DFT results

DD-RSH-CAM + a hydrogenic model with r2SCAN's band mass run on zinc-blende InSb (F-43m), Mg on In's site (remark: an unsure finite-size correction; spin-orbit coupling matters here, and is left out; this method missed its lab check) finished: transition level above valence band (0/-1) = 0.02 eV, transition level below conduction band (0/-1) = 0.42 eV [measured: InSb (F-43m): defect level above the valence band = 0.0099 eV (for Mg, acceptor)]
rev-vdW-DF2 on r2SCAN+rVV10 geometries run on one Rh atom on free-standing monolayer 1H-MoSe2 with one Se vacancy in the upper face (remark: not checked against measurements) finished: barrier to pass through the sheet from where it lands (from above) = 3.14 eV, barrier to pass through the sheet from where it lands (from below) = 1.12 eV
ωB97M-V/SMD//B3LYP-D4 run on first transition state in the aqueous cleavage of the Si-O bond of Si(CH(CH3)2)(OH)2-OSiH3 (a cluster model of a low-k film or a silane's monolayer) by HF2⁻, 3 further explicit waters, etchant at 1 mol/L, associative path; at this point: Si-F forms finished: Si-O Wiberg bond order (bond to the leaving group) = 0.63, intrinsic atomic orbital charge on the central Si = 1.78 e, intrinsic atomic orbital charge on the leaving O = -1.03 e, Si-F Wiberg bond order (forming bond) = 0.22
r2SCAN + spin-orbit coupling run on LiPt2 (Fd-3m), after r2SCAN structural relaxation finished: product ρλ of resistivity and mean free path (constant mean free path) = 13.3 ×10⁻¹⁶ Ω m²
r2SCAN-D4//ωB97X-D3(BJ) run on gas-phase dissociation Mo(EtCp)(CO)(NO) → Mo(EtCp)(CO) + NO (remark: not checked against measurements) finished: bond dissociation energy at 0 K = 3.74 eV
HISS run on Si-centred dangling bond with O₂Si back-bonds near the interface of SiO2 grown on Si(110), 1.4 Å into the amorphous SiO2 from interface 1, total charge 0, reaction: Si• + H2 → Si-H + H (remark: one path at one site in one model; the released atom ends up bonded, not free; the same calculation in HSE06 missed its lab check) finished: energy of the initial state relative to the neutral dangling bond alone and H2 in the gas = 0.13 eV, energy of the transition state relative to the neutral dangling bond alone and H2 in the gas = 0.93 eV, energy of the final state relative to the neutral dangling bond alone and H2 in the gas = 0.19 eV, reaction energy from separated reactants to separated products = 0.63 eV
transition-state theory on RPBE//r2SCAN+rVV10 run on Ge(001) 2×1 surface without co-adsorbates, reaction SiH3* → SiH2* + H* (decomposition of an adsorbed fragment; the group's H moves to a surface Ge atom that is bonded to its site, and its Si atom bonds to a surface Ge atom that is bonded to its site) at neighbouring atoms of two dimers in one row (Ge-SiH3 and Ge-H), cell cross-section 2.56 nm² parallel to the surface (remark: r2SCAN+rVV10 missed its lab check on barriers; a state with two lone dangling bonds may have a lower, spin-polarized form) finished: log10 of the rate constant of crossing the barrier in s⁻¹ (300 °C) = 5.7, log10 of the rate constant of crossing the barrier in s⁻¹ (400 °C) = 6.7, log10 of the rate constant of crossing the barrier in s⁻¹ (500 °C) = 7.4
r²SCAN run on amorphous mixed oxide of indium, gallium and zinc in the atomic proportions 1:2:1, O atom (bonded to 1 In, 2 Ga and 1 Zn; 3.17 Å from the defect) at an O vacancy (charge 0; the missing O was bonded to 1 Ga and 3 Zn; nearest metals Zn at 1.5 Å, Zn at 1.6 Å, Zn at 1.6 Å, Ga at 2.7 Å and In at 3.5 Å) (remark: such values missed their lab check; a learned potential made the glass) finished: quadrupole coupling C_Q of ¹⁷O = -1.52 MHz, field-gradient asymmetry η = 0.43
GGA-PBEsol run on polar o-phase (Pca21) HfO2 containing uncompensated O vacancies at a site concentration of 4.69%, supercell of Hf32O61, σ_ij = 0 for all components (remark: not checked against measurements) finished: lattice constant a = 5.228 Å, lattice constant b = 5.012 Å, lattice constant c = 5.011 Å
PBE0-D3(BJ) run on gas-phase reaction AsH2(NHtBu) → AsH2 + NHtBu (remark: not checked against measurements) finished: bond dissociation enthalpy at 298 K = 240.6 kJ/mol, reaction entropy at 298 K and 1 bar = 175 J/(mol K)
a collision-limit estimate on ωB97M(2)//PBE0-D3(BJ) with Lindemann falloff run on gas-phase reaction Al(N(CH3)2)2(acac) → Al(N(CH3)2)(acac) + N(CH3)2, acac: acetylacetonate (remark: not checked against measurements) finished: log10 of an upper bound on the rate constant in s⁻¹ (300 °C, in 100 Pa of N2) = -14.1
RPBE//rev-vdW-DF2 run on CN adsorbed on Al/Ni-terminated NiAl(110) precovered with 6.4 CN per nm², 0.94 nm² of surface per periodic cell (remark: the same calculation in rev-vdW-DF2 missed its lab check on clean surfaces; the layer rearranges into a higher form than its reference, and a lower one may exist) finished: formation energy (against CH4(g), NH3(g) and H2(g)) = 3.50 eV, change in adsorption energy from the clean surface (positive if weaker) = 0.53 eV
HSE06+D3(BJ)//r2SCAN+rVV10 run on 4-atom platinum nucleus on the clean MgO(100) surface, not reacted with the substrate (remark: the same calculation in r2SCAN+rVV10 missed its lab check; the flat form isn't level) finished: energy of the heaped or upright form less the flat-lying form = -1.98 eV
PBE0-D3(BJ)//ωB97X-D3(BJ) run on gas-phase dissociative electron attachment e⁻ + (CH2SiH2)2 → C2H7Si2 (SMILES [CH]1[SiH2]C[SiH2]1) + H⁻, parent molecule: 1,3-disilacyclobutane (remark: not checked against measurements) finished: thermochemical threshold energy at 0 K = 3.47 eV
scalar-relativistic r2SCAN run on isolated V⁰–Kr⁰ atom pair, lowest electronic state identified finished: energy of the next electron configuration found above the lowest (2.4 Å apart) = 0.31 eV, energy of the next electron configuration found above the lowest (2.6 Å apart) = 0.21 eV, energy of the next electron configuration found above the lowest (2.8 Å apart) = 0.15 eV, energy of the next electron configuration found above the lowest (3 Å apart) = 0.10 eV
r2SCAN+rVV10 run on Cl/Si(001)-(2×1) with ε∥ = +1.5%, reaction GeH4(g) + Cl* → H* + GeH3Cl(g) (exchange with a surface group; the two bonds swap partners) at a surface Si atom, cell cross-section 2.44 nm² parallel to the surface (remark: not checked against measurements) finished: adsorption energy before reaction (negative if bound) = -0.13 eV, reaction energy (from the separated reactants to the separated products) = 0.26 eV, reaction energy (from the separated reactants to the adsorbed products, before desorption) = 0.17 eV, desorption energy of the gaseous product = 0.09 eV
PBE0-D3(BJ)//ωB97X-D3(BJ) run on SiH2(OAc)⁻ formation by electron attachment to gas-phase SiH3(OAc) with loss of a neutral hydrogen atom (remark: not checked against measurements) finished: thermochemical threshold energy at 0 K = 2.14 eV
r2SCAN+rVV10 run on hydroxylated monoclinic ZrO2(-111) with 4.5 bridging OH nm⁻², reaction [C5H7O2]* + MoO2Cl2 → Cl* + [C5H7O2]MoO2Cl* at a full inhibitor layer of acetylacetone (enol) (bound by Hacac + OH* → C5H7O2* + H2O; 3.0 per nm²), cell footprint 1.33 nm² (remark: not checked against measurements; an unconfirmed saddle) finished: transition-state energy (relative to the separated reactants) = 0.14 eV, activation barrier (from the adsorbed state) = 1.01 eV
r2SCAN+rVV10 run on amorphous HfO2 film surface with an areal OH density of 6.7/nm², reaction O-H* + Ru(EtCp)2 → O-Ru(EtCp)* + EtCpH (Ru(EtCp)2 = bis(ethylcyclopentadienyl)ruthenium) at a full inhibitor layer of bis(dimethylamino)dimethylsilane (bound by SiMe2(NMe2)2 + H* → SiC4H12N* + C2H7N; 1.7 per nm²), cell footprint 1.19 nm² (remark: not checked against measurements; a surface atom is drawn up, over an unknown barrier; an unconfirmed saddle; one patch of a glass that a learned potential made) finished: transition-state energy (relative to the separated reactants) = 3.07 eV, activation barrier (from the adsorbed state) = 3.86 eV, shift of the transition-state energy by the inhibitor (inhibited less uninhibited surface, each at its best site) = 2.39 eV
rev-vdW-DF2 with HSE06 band edges run on ScAl7N8 (Cm), Ge on Sc's site, an ordered alloy, with the pure elements as reservoirs (remark: not checked against measurements) finished: formation energy with Fermi level in mid gap = 2.37 eV, most stable charge with Fermi level in mid gap = 1 e
RPBE ΔSCF on r2SCAN+rVV10 geometries run on bare C54-TiSi2(001), surface Ti atom (bonded to 6 Si, and to O and C of the adsorbate; 0.1 Å above the adsorbate-free surface's top heavy atom) beside intact adsorbed CO, coverage 0.64 per nm² (remark: its lab check passed, but had no case like this; the thin slab distorts; the surface is metastable, as it has a lower form) finished: core-level Ti 2p3/2 binding-energy shift (relative to the substrate's own line) = 0.69 eV
rev-vdW-DF2 run on splitting of adsorbed SiCl2N(C(CH3)(NCH3))(CH3) into surface-bound SiCl2 and N,N'-dimethylacetamidinate fragments on the NiSi(111) face terminated by both nickel and silicon, Me-amd: N,N'-dimethylacetamidinate finished: N-Si distance in the transition state (breaking bond) = 3.10 Å, magnitude of the transition state's imaginary frequency (rigid slab) = 90 cm-1, net Bader charge on the adsorbate in the transition state = -1.72 e, zero-point correction to the forward barrier = -0.06 eV
GGA-PBEsol run on Al replacing N in the TiN(001)/m-HfO2(010)/TiN(001) stack with 3.7 additional O per square nanometre, interface 1, 2.4 Å from the electrode's outermost plane, site with 5 Ti neighbours, 9.4×10¹³ per cm² (remark: one site in one model; the defect moves or rebonds away from this site; includes a wider rearrangement of the stack; only its sign was checked against measurements) finished: shift of the electron barrier (positive if the effective work function rises) = -0.03 eV
B2GP-PLYP-D3(BJ)//ωB97X-D3(BJ) run on Cl⁻ formation from gaseous LuCl2 by electron-induced ion-pair dissociation, leaving LuCl⁺ (remark: not checked against measurements) finished: thermochemical threshold energy at 0 K = 7.89 eV
B2GP-PLYP-D3(BJ)//ωB97X-D3(BJ) run on gas-phase dissociative electron attachment e⁻ + P(OEt) → P + OEt⁻ (remark: not checked against measurements) finished: thermochemical threshold energy at 0 K = 1.67 eV
ωB97M-V/SMD//B3LYP-D4 run on intermediate in the aqueous cleavage of the Si-Si bond of Si(SiH3)(CH3)(OH)-SiH3 (a cluster model of silicon with carbon) by water, 3 further explicit waters, in pure water, direct path with no adduct; at this point: with the bond broken and a new group on the center finished: intrinsic atomic orbital charge on the central Si = 1.38 e, intrinsic atomic orbital charge on the leaving Si = -0.22 e
ωB97X-D3(BJ) run on gaseous AlCl2(NHtBu)⁺, doublet, cation of: (tert-butylamido)dichloroaluminium finished: Hirshfeld charge on the Al atom = 0.61 e, Hirshfeld charge on each Cl atom = -0.11 e, Hirshfeld charge on the tert-butylamido ligand = 0.61 e, Hirshfeld spin population on the Al atom = 0.03, Hirshfeld spin population on each Cl atom = 0.02, Hirshfeld spin population on the tert-butylamido ligand = 0.94
transition-state theory on optB88-vdW//r2SCAN+rVV10 (no better than guessing on published processes) run on bare TiN(100) versus amorphous SiO2 with 4.1 OH per nm², initial uptake of HfCl4 after the inhibitor pyridine (100 Pa; a full layer wherever it stays), precursor supplied at 10 Pa (remark: r2SCAN+rVV10 missed its lab check on sticking probabilities; first steps on ideal surfaces, not a film's selectivity; one patch of a glass that a learned potential made; the slab has a lower form; this approach missed its lab check on selectivity; uptake on TiN(100) is rough) finished: log10 of the uptake rate on TiN(100) over that on SiO2 (150 °C) = -21.7
LDA run on La,Gd-codoped t-ZrO2 (P42/nmc) with 3.12% La and 3.12% Gd on the cation sublattice and 1.56% of O sites vacant for charge compensation, zero stress, one Zr30LaGdO63 special quasirandom structure (SQS) (remark: not checked against measurements) finished: mean optical permittivity = 5.53
r2SCAN-D4/SMD//B3LYP-D4 run on Si-C bond-breaking step in wet etching of low-k SiCOH (modeled by the Si(OSiH3)3-CH3 cluster) by aqueous HF2⁻, associative pathway, 3 additional explicit waters, etchant concentration 1 mol/L (remark: this method missed its lab check; the change with temperature is unreliable) finished: log10 of the Eyring rate per bond in s⁻¹ (80 °C, 1 mol/L of etchant) = -10.4
harmonic transition-state theory on r2SCAN+rVV10//rev-vdW-DF2 run on formation of MoO2NCl* and H* from MoO2(NH)Cl* on the Mo/N-terminated β-Mo2N(001) slab (remark: the same calculation in rev-vdW-DF2 missed its lab check on barriers) finished: log10 of the backward rate constant in s⁻¹ (300 °C, per site at unit coverages) = 3.4
LAK on r2SCAN geometries run on reduced-density amorphous InGaZnO4 (ρ = 5.53 g cm⁻³), O atom (bonded to 1 Ga and 2 Zn at 1.81 to 1.95 Å), undefected host, quenched structure no. 6 (remark: such values missed their lab check; a learned potential made the glass) finished: quadrupole coupling C_Q of ¹⁷O = 3.82 MHz